{"formula": "La4CoIn", "sg": "F-43m", "xc": "LDA", "modulus of elasticity in shear [GPa]": 15, "Young's modulus of elasticity [GPa]": 41}
{"formula": "CuHf4N3", "sg": "R-3m", "xc": "r²SCAN", "modulus of elasticity in shear [GPa]": 118, "Young's modulus of elasticity [GPa]": 297}
{"formula": "K2ZnS2", "sg": "Ibam", "xc": "r²SCAN", "modulus of elasticity in shear [GPa]": 13, "Young's modulus of elasticity [GPa]": 34}
{"formula": "Ni5Ir3", "sg": "Cmmm", "xc": "r²SCAN", "modulus of elasticity in shear [GPa]": 120, "Young's modulus of elasticity [GPa]": 312}